hydroxylated (001) face of anatase-phase TiO2 bearing 4.7 terminal OH groups per square nanometer, C atom (bonded to H and 2 N; C-N 1.33 to 1.34 Å) of intact adsorbed 1,2,4-triazole, coverage 0.78 × 10¹⁴ cm⁻² by r²SCAN ΔSCF on r²SCAN+rVV10 geometries (remark: not checked against measurements; the real surface's full reconstruction is left out) -> core-level C 1s binding-energy shift (relative to C bonded to H and 2 N in gaseous triazole, 1.32 and 1.36 Å from its heavy neighbours) -0.20 eV, initial-state part of the C 1s shift (relative to C bonded to H and 2 N in gaseous triazole, 1.32 and 1.36 Å from its heavy neighbours) 1.26 eV, final-state (screening) part of the C 1s shift (relative to C bonded to H and 2 N in gaseous triazole, 1.32 and 1.36 Å from its heavy neighbours) -1.46 eV
entrance-channel complex of the gas-phase TaH2I3 + BH3 → TaH3I2 + BH2I exchange reaction, S = 0 by ωB97X-D3(BJ) -> H-B Mayer bond order (extra bond between the reactants) 0.66, Hirshfeld fragment charge (first reactant) 0.06 e
the gas-phase ligand exchange WBr5 + SiCl4 → WBr4Cl + SiBrCl3 by transition-state theory with Eckart tunneling on ωB97M-V//ωB97X-D3(BJ) (remark: not checked against measurements; strong spin-orbit coupling is left out) -> base-10 logarithm of the limiting high-pressure rate constant k_∞ in cm³ molecule⁻¹ s⁻¹ at 100 °C -28.9, base-10 logarithm of the limiting high-pressure rate constant k_∞ in cm³ molecule⁻¹ s⁻¹ at 200 °C -26.1, base-10 logarithm of the limiting high-pressure rate constant k_∞ in cm³ molecule⁻¹ s⁻¹ at 300 °C -24.3, base-10 logarithm of the limiting high-pressure rate constant k_∞ in cm³ molecule⁻¹ s⁻¹ at 400 °C -23.0
Si(100)-(2×1), with one H on each dimer atom, then modified (H replaced by I: 6.8 per nm²), recoil ejection of SiI from the surface, kick along the outward normal to the group SiI as a whole, which has 3 Si-Si bonds to the surface and whose Si lies 2.45 Å below the highest atom, 1.18 nm² cell at 0 K by r²SCAN -> mean length of its Si–Si bonds with the surface prior to the kick 2.39 Å, pre-kick Si-I bond length in the group 2.46 Å, net Bader charge on the group before the kick -0.03 e
SiH2I2 on Mo3Si(110) with Si termination and an F precoverage of 14.8 per nm², surface cell area 1.35 nm² by RPBE//rev-vdW-DF2 (remark: the same calculation in rev-vdW-DF2 missed its lab check on clean surfaces; the surface itself rearranges; the layer rearranges into a lower form than its reference; an adsorbed state may be short-lived; it may split as it lands; may include a further rebuilding of the surface; it binds differently on the clean surface) -> change in adsorption energy relative to the clean surface (positive = weaker binding) 1.15 eV
Mo(CH2CHCH2)Cp(CO)2 adsorbed on Mo(321) precovered with 10.8 NH per nm², surface cell area 1.67 nm² by rev-vdW-DF2 (remark: this method missed its lab check on clean surfaces; an adsorbed state may be short-lived; it may split as it lands) -> adsorption energy (negative values indicate binding) -0.68 eV
cubic Co (space group Fm-3m, no. 225), Sn impurity on the (111) surface, unreconstructed vicinal (332) surface, close-packed B-type steps (triangular microfacet), terrace width 11.3 Å, Sn adatom in an fcc hollow site on the terrace, one per 7.3 Å of step length by GGA-PBEsol -> perpendicular distance d_⊥ above the bulk-terminated terrace 2.08 Å, d_min(Sn-Co) 2.56 Å
intermediate complex in the ligand exchange In(C2H5)2F + Zn(C2H5)2 → In(C2H5)3 + Zn(C2H5)F in the gas phase, 2S+1 = 1, both reactant-side and product-side bonds present by ωB97X-D3(BJ) -> scissile In–F bond distance 2.13 Å, In–F Mayer BO (bond cleaved in the reaction) 0.30, scissile Zn–C bond distance 2.11 Å, Zn–C Mayer BO (bond cleaved in the reaction) 0.75, In-C internuclear distance for the bond formed in going from reactants to products 2.48 Å, In–C Mayer BO (bond made in the reaction) 0.24